Computed values

compound, functional, remark, result
the reaction Ru(CH2CHCH2)2* + O* → Ru(CH2CHCH2)* + CH2CHCH2O* on Ru(0001), harmonic transition-state theory on RPBE//rev-vdW-DF2, "the path may rise further; a lower path, on which other bonds change too, may exist; the barrier may be far too high, as the path may not begin at the reactant's lowest pose; only an estimate, as no saddle converged", "log10 of the forward rate constant in s⁻¹ (200 °C, per site at unit coverages) -1.5; log10 of the forward rate constant in s⁻¹ (300 °C, per site at unit coverages) 1.2; log10 of the forward rate constant in s⁻¹ (400 °C, per site at unit coverages) 3.1; log10 of the backward rate constant in s⁻¹ (300 °C, per site at unit coverages) 3.8"
dissociation of adsorbed SiHBr into adsorbed SiH and Br on Mo(321), harmonic transition-state theory on r2SCAN+rVV10//rev-vdW-DF2, "the same calculation in rev-vdW-DF2 missed its lab check on barriers; no saddle, as the path falls straight to the products", "log10 of the forward rate constant in s⁻¹ (200 °C) 11.0; log10 of the forward rate constant in s⁻¹ (300 °C) 11.2; log10 of the forward rate constant in s⁻¹ (400 °C) 11.3; log10 of the backward rate constant in s⁻¹ (300 °C, per site at unit coverages) 0.1"